DFT results

V/N co-substituted rutile TiO$_2$ (1 Ti-site V and 1 O-site N per 8 f.u.) (minimum-energy configuration among those examined, no residual stress, sp. gr. Cm, rutile parent-cell axes (a ≤ b)) was studied in PBEsol (remark: the same calculation in r2SCAN+rVV10 missed its lab check; the cell is polar, so this may be a frozen ferroelectric's response; undoped rutile TiO2 comes out much too soft), where its frequency of the soft mode polarized along a equals 67 1/cm, its soft-mode frequency along the b axis equals 67 1/cm, its soft-mode wavenumber along c equals 80 1/cm, its soft-mode fraction of the ionic dielectric constant along a equals 0.17, its soft-mode share of the b-axis lattice permittivity equals 0.17 and its soft-mode fraction of the ionic dielectric constant along c equals 0.30.
a rutile TiO$_2$/GeO$_2$ (001) superlattice (1 and 3 cation planes in turn, stress-free, space group Cmmm, the ideal rutile cell's axes a ≤ b) was studied in r²SCAN+rVV10 (remark: this method missed its lab check; undoped rutile TiO2 comes out much too soft), where its frequency of the soft mode polarized along a equals 134 1/cm, its soft-mode frequency along the b axis equals 134 1/cm, its soft-mode wavenumber along c equals 421 1/cm, its soft-mode fraction of the ionic dielectric constant along a equals 0.24, its soft-mode share of the b-axis lattice permittivity equals 0.24 and its soft-mode fraction of the ionic dielectric constant along c equals 0.11.
a rock-salt MgO supercell with 8 of its 16 Mg atoms replaced by Ca (single stress-free SQS cell, P1, axes a$_{pc}$ ≤ b$_{pc}$ ≤ c$_{pc}$) was studied in r²SCAN+rVV10 (remark: this method missed its lab check), where its frequency of the soft mode polarized along a equals 63 1/cm, its soft-mode frequency along the b axis equals 105 1/cm, its soft-mode wavenumber along c equals 63 1/cm, its soft-mode fraction of the ionic dielectric constant along a equals 0.50, its soft-mode share of the b-axis lattice permittivity equals 0.40 and its soft-mode fraction of the ionic dielectric constant along c equals 0.33.
Mg-doped rutile TiO$_2$ (1 Mg on Ti sites and 1 on interstitial sites per 8 f.u.) (lowest-energy config. found, stress = 0, SG P1, ideal rutile axes, a ≤ b) was studied in r²SCAN+rVV10 (remark: this method missed its lab check; undoped rutile TiO2 comes out much too soft), where its frequency of the soft mode polarized along a equals 171 1/cm, its soft-mode frequency along the b axis equals 171 1/cm, its soft-mode wavenumber along c equals 124 1/cm, its soft-mode fraction of the ionic dielectric constant along a equals 0.12, its soft-mode share of the b-axis lattice permittivity equals 0.18 and its soft-mode fraction of the ionic dielectric constant along c equals 0.30.
a (001) superlattice of rutile TiO2 and SnO2 (1 and 1 cation planes in turn, stress-free, space group Cmm2, the ideal rutile cell's axes a ≤ b) was studied in LDA (remark: the same calculation in r2SCAN+rVV10 missed its lab check; the cell is polar, so this may be a frozen ferroelectric's response; undoped rutile TiO2 comes out much too soft), where its frequency of the soft mode polarized along a equals 237 1/cm, its soft-mode frequency along the b axis equals 237 1/cm, its soft-mode wavenumber along c equals 108 1/cm, its soft-mode fraction of the ionic dielectric constant along a equals 0.32, its soft-mode share of the b-axis lattice permittivity equals 0.32 and its soft-mode fraction of the ionic dielectric constant along c equals 0.71.
rutile TiO2 with 1 Ge for Ti in 8 formula units ((110) film at 0% biaxial strain, space group C2/m, the ideal rutile cell's axes a ≤ b) was studied in LDA (remark: the same calculation in r2SCAN+rVV10 missed its lab check; for one orientation of the dopants; r2SCAN+rVV10 missed a lab check of how strain shifts anatase's soft mode; undoped rutile TiO2 comes out much too soft), where its frequency of the soft mode polarized along a equals 83 1/cm, its soft-mode frequency along the b axis equals 83 1/cm, its soft-mode wavenumber along c equals 111 1/cm, its soft-mode fraction of the ionic dielectric constant along a equals 0.18, its soft-mode share of the b-axis lattice permittivity equals 0.18 and its soft-mode fraction of the ionic dielectric constant along c equals 0.39.
Y-doped SrTiO$_3$ perovskite with 1 Y on Ti sites and 1 interstitial hydrogen per 8 f.u. (most stable configuration found, fully relaxed, P1 symmetry, pseudocubic a ≤ b ≤ c) was studied in PBEsol (remark: the same calculation in r2SCAN+rVV10 missed its lab check; the cell is polar, so this may be a frozen ferroelectric's response; omits the quantum motion that keeps real SrTiO3 non-polar), where its frequency of the soft mode polarized along a equals 197 1/cm, its soft-mode frequency along the b axis equals 127 1/cm, its soft-mode wavenumber along c equals 53 1/cm, its soft-mode fraction of the ionic dielectric constant along a equals 0.18, its soft-mode share of the b-axis lattice permittivity equals 0.13 and its soft-mode fraction of the ionic dielectric constant along c equals 0.20.
Within PBEsol, perovskite SrHfO3 with 1 Ta for Hf and 1 N for O in 8 formula units (lowest arrangement found, stress-free, space group P1, pseudocubic axes a ≤ b ≤ c) (remark: the same calculation in r2SCAN+rVV10 missed its lab check; the cell is polar, so this may be a frozen ferroelectric's response) is found to have a frequency of the soft mode polarized along a of 125 1/cm, a soft-mode frequency along the b axis of 190 1/cm, a soft-mode wavenumber along c of 190 1/cm, a soft-mode fraction of the ionic dielectric constant along a of 0.17, a soft-mode share of the b-axis lattice permittivity of 0.11 and a soft-mode fraction of the ionic dielectric constant along c of 0.22.
the layered Ruddlesden-Popper perovskite Sr$_2$ZrO$_4$ (epitaxial (001) film at 0% misfit strain, P42/ncm symmetry, axes referred to the undistorted Ruddlesden-Popper cell, a ≤ b) was studied in PBEsol (remark: the same calculation in r2SCAN+rVV10 missed its lab check; r2SCAN+rVV10 missed a lab check of how strain shifts anatase's soft mode), where its frequency of the soft mode polarized along a equals 136 1/cm, its soft-mode frequency along the b axis equals 136 1/cm, its soft-mode wavenumber along c equals 168 1/cm, its soft-mode fraction of the ionic dielectric constant along a equals 0.24, its soft-mode share of the b-axis lattice permittivity equals 0.24 and its soft-mode fraction of the ionic dielectric constant along c equals 0.33.
Within PBEsol, the 8-formula-unit CaTiO$_3$ perovskite supercell with 3 Hf substituted for Ti (single stress-free SQS cell, P1, axes a$_{pc}$ ≤ b$_{pc}$ ≤ c$_{pc}$) (remark: the same calculation in r2SCAN+rVV10 missed its lab check; the cell is polar, so this may be a frozen ferroelectric's response) is found to have a frequency of the soft mode polarized along a of 100 1/cm, a soft-mode frequency along the b axis of 210 1/cm, a soft-mode wavenumber along c of 103 1/cm, a soft-mode fraction of the ionic dielectric constant along a of 0.18, a soft-mode share of the b-axis lattice permittivity of 0.18 and a soft-mode fraction of the ionic dielectric constant along c of 0.24.
BaZrO$_3$ with the perovskite structure ((110) film at -2% biaxial strain, space group Imma, pseudocubic axes a ≤ b) was studied in PBEsol (remark: the same calculation in r2SCAN+rVV10 missed its lab check; r2SCAN+rVV10 missed a lab check of how strain shifts anatase's soft mode), where its frequency of the soft mode polarized along a equals 125 1/cm, its soft-mode frequency along the b axis equals 125 1/cm, its soft-mode wavenumber along c equals 125 1/cm, its soft-mode fraction of the ionic dielectric constant along a equals 0.31, its soft-mode share of the b-axis lattice permittivity equals 0.31 and its soft-mode fraction of the ionic dielectric constant along c equals 0.40.
TiO$_2$ in the rutile structure ((001) film coherently strained to WO$_2$, space group I$\bar{4}$, ideal rutile axes with a ≤ b) was studied in PBEsol (remark: the same calculation in r2SCAN+rVV10 missed its lab check; r2SCAN+rVV10 missed a lab check of how strain shifts anatase's soft mode; undoped rutile TiO2 comes out much too soft), where its frequency of the soft mode polarized along a equals 145 1/cm, its soft-mode frequency along the b axis equals 145 1/cm, its soft-mode wavenumber along c equals 207 1/cm, its soft-mode fraction of the ionic dielectric constant along a equals 0.41, its soft-mode share of the b-axis lattice permittivity equals 0.41 and its soft-mode fraction of the ionic dielectric constant along c equals 0.28.
anatase TiO2 with 2 Sc for Ti and 2 Ta for Ti in 8 formula units (lowest arrangement found, stress-free, space group P-1, the ideal anatase cell's axes a ≤ b) was studied in PBEsol (remark: the same calculation in r2SCAN+rVV10 missed its lab check), where its frequency of the soft mode polarized along a equals 53 1/cm, its soft-mode frequency along the b axis equals 115 1/cm, its soft-mode wavenumber along c equals 115 1/cm, its soft-mode fraction of the ionic dielectric constant along a equals 0.23, its soft-mode share of the b-axis lattice permittivity equals 0.49 and its soft-mode fraction of the ionic dielectric constant along c equals 0.11.
perovskite CaTiO3 with 1 Ca for Ti and 1 O vacancy in 8 formula units (lowest arrangement found, stress-free, space group P1, pseudocubic axes a ≤ b ≤ c) was studied in r²SCAN+rVV10 (remark: this method missed its lab check; the cell is polar, so this may be a frozen ferroelectric's response), where its frequency of the soft mode polarized along a equals 80 1/cm, its soft-mode frequency along the b axis equals 65 1/cm, its soft-mode wavenumber along c equals 100 1/cm, its soft-mode fraction of the ionic dielectric constant along a equals 0.24, its soft-mode share of the b-axis lattice permittivity equals 0.09 and its soft-mode fraction of the ionic dielectric constant along c equals 0.28.
a rutile TiO$_2$/HfO$_2$ (100) superlattice (1 and 1 cation planes in turn, stress-free, space group Cmm2, the ideal rutile cell's axes) was studied in PBEsol (remark: the same calculation in r2SCAN+rVV10 missed its lab check; the cell is polar, so this may be a frozen ferroelectric's response; its symmetry isn't settled; undoped rutile TiO2 comes out much too soft), where its frequency of the soft mode polarized along a equals 184 1/cm, its soft-mode frequency along the b axis equals 184 1/cm, its soft-mode wavenumber along c equals 302 1/cm, its soft-mode fraction of the ionic dielectric constant along a equals 0.42, its soft-mode share of the b-axis lattice permittivity equals 0.42 and its soft-mode fraction of the ionic dielectric constant along c equals 0.92.
Within LDA, anatase TiO$_2$ co-doped with 2 Sb on Ti and 2 N on O sites per 8 formula units (lowest-energy configuration found, zero stress, space group Pmm2, ideal anatase axes a ≤ b) (remark: the same calculation in r2SCAN+rVV10 missed its lab check; functionals disagree on whether it's polar; the cell is polar, so this may be a frozen ferroelectric's response) is found to have a frequency of the soft mode polarized along a of 144 1/cm, a soft-mode frequency along the b axis of 50 1/cm, a soft-mode wavenumber along c of 349 1/cm, a soft-mode fraction of the ionic dielectric constant along a of 0.17, a soft-mode share of the b-axis lattice permittivity of 0.27 and a soft-mode fraction of the ionic dielectric constant along c of 0.28.
Within r²SCAN+rVV10, anatase TiO2 with 1 Ca for Ti and 2 F for O in 8 formula units (lowest arrangement found, stress-free, space group P-42m, the ideal anatase cell's axes a ≤ b) (remark: this method missed its lab check) is found to have a frequency of the soft mode polarized along a of 190 1/cm, a soft-mode frequency along the b axis of 190 1/cm, a soft-mode wavenumber along c of 262 1/cm, a soft-mode fraction of the ionic dielectric constant along a of 0.21, a soft-mode share of the b-axis lattice permittivity of 0.21 and a soft-mode fraction of the ionic dielectric constant along c of 0.15.
Within r²SCAN+rVV10, NaCl-type MgO ((111) film clamped to the lattice of VN, space group R-3m, pseudocubic axes a ≤ b ≤ c) (remark: this method missed its lab check; r2SCAN+rVV10 missed a lab check of how strain shifts anatase's soft mode) is found to have a frequency of the soft mode polarized along a of 447 1/cm, a soft-mode frequency along the b axis of 447 1/cm, a soft-mode wavenumber along c of 447 1/cm, a soft-mode fraction of the ionic dielectric constant along a of 0.67, a soft-mode share of the b-axis lattice permittivity of 0.67 and a soft-mode fraction of the ionic dielectric constant along c of 0.67.
Within LDA, rutile-phase TiO$_2$ containing 2 Al in place of Ti and 1 vacant O site per 8 formula units (epitaxial (001) film at a biaxial strain of +1%, most stable of the arrangements tested, Cm phase, in the ideal rutile frame with a ≤ b) (remark: the same calculation in r2SCAN+rVV10 missed its lab check; r2SCAN+rVV10 missed a lab check of how strain shifts anatase's soft mode; undoped rutile TiO2 comes out much too soft) is found to have a frequency of the soft mode polarized along a of 260 1/cm, a soft-mode frequency along the b axis of 260 1/cm, a soft-mode wavenumber along c of 131 1/cm, a soft-mode fraction of the ionic dielectric constant along a of 0.12, a soft-mode share of the b-axis lattice permittivity of 0.12 and a soft-mode fraction of the ionic dielectric constant along c of 0.22.
Within PBEsol, Mg/W-substituted SrTiO$_3$ in the perovskite structure (1 Ti-site Mg and 1 Ti-site W per 4 f.u.) (stress-free P$\bar{1}$ structure, most stable ordering found, pseudocubic frame with a ≤ b ≤ c) (remark: the same calculation in r2SCAN+rVV10 missed its lab check; omits the quantum motion that keeps real SrTiO3 non-polar) is found to have a frequency of the soft mode polarized along a of 59 1/cm, a soft-mode frequency along the b axis of 61 1/cm, a soft-mode wavenumber along c of 61 1/cm, a soft-mode fraction of the ionic dielectric constant along a of 0.83, a soft-mode share of the b-axis lattice permittivity of 0.74 and a soft-mode fraction of the ionic dielectric constant along c of 0.22.
rutile TiO2 with 1 Sc for Ti and 1 Ta for Ti in 16 formula units (lowest arrangement found, stress-free, space group Fmm2, the ideal rutile cell's axes a ≤ b) was studied in PBEsol (remark: the same calculation in r2SCAN+rVV10 missed its lab check; functionals disagree on how polar it is; the cell is polar, so this may be a frozen ferroelectric's response; undoped rutile TiO2 comes out much too soft), where its frequency of the soft mode polarized along a equals 29 1/cm, its soft-mode frequency along the b axis equals 29 1/cm, its soft-mode wavenumber along c equals 84 1/cm, its soft-mode fraction of the ionic dielectric constant along a equals 0.62, its soft-mode share of the b-axis lattice permittivity equals 0.62 and its soft-mode fraction of the ionic dielectric constant along c equals 0.24.
a rock-salt MgO supercell with 4 of its 16 Mg atoms replaced by Be (one quasi-random cell, (111) film clamped to the lattice of TiN, space group P1, pseudocubic axes a ≤ b ≤ c) was studied in r²SCAN+rVV10 (remark: this method missed its lab check; for one orientation of the dopants; r2SCAN+rVV10 missed a lab check of how strain shifts anatase's soft mode), where its frequency of the soft mode polarized along a equals 398 1/cm, its soft-mode frequency along the b axis equals 364 1/cm, its soft-mode wavenumber along c equals 364 1/cm, its soft-mode fraction of the ionic dielectric constant along a equals 0.08, its soft-mode share of the b-axis lattice permittivity equals 0.06 and its soft-mode fraction of the ionic dielectric constant along c equals 0.06.
rutile TiO2 with 1 Hf for Ti in 8 formula units ((101) film clamped to the lattice of MoO2, space group P1, the ideal rutile cell's axes) was studied in LDA (remark: the same calculation in r2SCAN+rVV10 missed its lab check; for one orientation of the dopants; the cell is polar, so this may be a frozen ferroelectric's response; r2SCAN+rVV10 missed a lab check of how strain shifts anatase's soft mode; undoped rutile TiO2 comes out much too soft), where its frequency of the soft mode polarized along a equals 45 1/cm, its soft-mode frequency along the b axis equals 45 1/cm, its soft-mode wavenumber along c equals 96 1/cm, its soft-mode fraction of the ionic dielectric constant along a equals 0.30, its soft-mode share of the b-axis lattice permittivity equals 0.14 and its soft-mode fraction of the ionic dielectric constant along c equals 0.25.
Within PBEsol, scandium- and vanadium-doped TiO$_2$ anatase (1 Sc and 1 V in place of titanium in 8 formula units) (most stable configuration found, cell and ions fully relaxed, P$\bar{4}$2m symmetry, ideal anatase axes (a ≤ b)) (remark: the same calculation in r2SCAN+rVV10 missed its lab check) is found to have a frequency of the soft mode polarized along a of 185 1/cm, a soft-mode frequency along the b axis of 185 1/cm, a soft-mode wavenumber along c of 294 1/cm, a soft-mode fraction of the ionic dielectric constant along a of 0.15, a soft-mode share of the b-axis lattice permittivity of 0.15 and a soft-mode fraction of the ionic dielectric constant along c of 0.62.
Within PBEsol, rutile-phase TiO$_2$ containing 2 Lu in place of Ti and 1 vacant O site per 12 formula units (lowest-energy config. found, stress = 0, SG Pm, ideal rutile axes a ≤ b) (remark: the same calculation in r2SCAN+rVV10 missed its lab check; the rutile cell can't hold a distortion that may lower it; the cell is polar, so this may be a frozen ferroelectric's response; undoped rutile TiO2 comes out much too soft) is found to have a frequency of the soft mode polarized along a of 183 1/cm, a soft-mode frequency along the b axis of 183 1/cm, a soft-mode wavenumber along c of 111 1/cm, a soft-mode fraction of the ionic dielectric constant along a of 0.11, a soft-mode share of the b-axis lattice permittivity of 0.11 and a soft-mode fraction of the ionic dielectric constant along c of 0.10.
rutile TiO2 with 2 Ga for Ti and 1 O vacancy in 8 formula units (lowest arrangement found, (001) film at +2% biaxial strain, space group P1, the ideal rutile cell's axes a ≤ b) was studied in PBEsol (remark: the same calculation in r2SCAN+rVV10 missed its lab check; the cell is polar, so this may be a frozen ferroelectric's response; r2SCAN+rVV10 missed a lab check of how strain shifts anatase's soft mode; undoped rutile TiO2 comes out much too soft), where its frequency of the soft mode polarized along a equals 74 1/cm, its soft-mode frequency along the b axis equals 59 1/cm, its soft-mode wavenumber along c equals 136 1/cm, its soft-mode fraction of the ionic dielectric constant along a equals 0.44, its soft-mode share of the b-axis lattice permittivity equals 0.46 and its soft-mode fraction of the ionic dielectric constant along c equals 0.25.
anatase TiO$_2$ co-doped with 1 Nd on Ti and 1 F on O sites per 8 formula units (lowest-energy ordering found, mechanically free, monoclinic Cm, ideal anatase axes chosen so that a ≤ b) was studied in r²SCAN+rVV10 (remark: this method missed its lab check; the cell is polar, so this may be a frozen ferroelectric's response; its symmetry isn't settled), where its frequency of the soft mode polarized along a equals 142 1/cm, its soft-mode frequency along the b axis equals 21 1/cm, its soft-mode wavenumber along c equals 308 1/cm, its soft-mode fraction of the ionic dielectric constant along a equals 0.10, its soft-mode share of the b-axis lattice permittivity equals 0.39 and its soft-mode fraction of the ionic dielectric constant along c equals 0.16.
perovskite BaTiO3 ((001) film at +3% biaxial strain, space group Amm2, pseudocubic axes a ≤ b) was studied in r²SCAN+rVV10 (remark: this method missed its lab check; the cell is polar, so this may be a frozen ferroelectric's response; r2SCAN+rVV10 missed a lab check of how strain shifts anatase's soft mode), where its frequency of the soft mode polarized along a equals 156 1/cm, its soft-mode frequency along the b axis equals 156 1/cm, its soft-mode wavenumber along c equals 185 1/cm, its soft-mode fraction of the ionic dielectric constant along a equals 0.25, its soft-mode share of the b-axis lattice permittivity equals 0.25 and its soft-mode fraction of the ionic dielectric constant along c equals 0.93.
SrTiO$_3$ with the perovskite structure ((111) film clamped to the lattice of CaRuO3, space group P-1, pseudocubic axes a ≤ b ≤ c) was studied in r²SCAN+rVV10 (remark: this method missed its lab check; r2SCAN+rVV10 missed a lab check of how strain shifts anatase's soft mode; omits the quantum motion that keeps real SrTiO3 non-polar), where its frequency of the soft mode polarized along a equals 79 1/cm, its soft-mode frequency along the b axis equals 79 1/cm, its soft-mode wavenumber along c equals 79 1/cm, its soft-mode fraction of the ionic dielectric constant along a equals 0.64, its soft-mode share of the b-axis lattice permittivity equals 0.53 and its soft-mode fraction of the ionic dielectric constant along c equals 0.38.
SrZrO$_3$ with the perovskite structure ((110)-oriented film under +2% biaxial strain, Pnma phase, pseudocubic axes with a ≤ b) was studied in PBEsol (remark: the same calculation in r2SCAN+rVV10 missed its lab check; r2SCAN+rVV10 missed a lab check of how strain shifts anatase's soft mode), where its frequency of the soft mode polarized along a equals 133 1/cm, its soft-mode frequency along the b axis equals 133 1/cm, its soft-mode wavenumber along c equals 104 1/cm, its soft-mode fraction of the ionic dielectric constant along a equals 0.11, its soft-mode share of the b-axis lattice permittivity equals 0.11 and its soft-mode fraction of the ionic dielectric constant along c equals 0.52.
anatase TiO$_2$ co-doped with 1 Lu on Ti and 1 F on O sites per 8 formula units (lowest arrangement found, stress-free, space group Cmm2, the ideal anatase cell's axes a ≤ b) was studied in LDA (remark: the same calculation in r2SCAN+rVV10 missed its lab check), where its frequency of the soft mode polarized along a equals 250 1/cm, its soft-mode frequency along the b axis equals 59 1/cm, its soft-mode wavenumber along c equals 351 1/cm, its soft-mode fraction of the ionic dielectric constant along a equals 0.23, its soft-mode share of the b-axis lattice permittivity equals 0.13 and its soft-mode fraction of the ionic dielectric constant along c equals 0.14.
Within r²SCAN+rVV10, a rutile TiO$_2$ supercell (8 formula units) with 2 Ce substituting for Ti (single SQS, zero stress, space group P1, ideal rutile axes with a ≤ b) (remark: this method missed its lab check; the rutile cell is partly reconstructed; the cell is polar, so this may be a frozen ferroelectric's response; undoped rutile TiO2 comes out much too soft) is found to have a frequency of the soft mode polarized along a of 142 1/cm, a soft-mode frequency along the b axis of 58 1/cm, a soft-mode wavenumber along c of 180 1/cm, a soft-mode fraction of the ionic dielectric constant along a of 0.23, a soft-mode share of the b-axis lattice permittivity of 0.12 and a soft-mode fraction of the ionic dielectric constant along c of 0.21.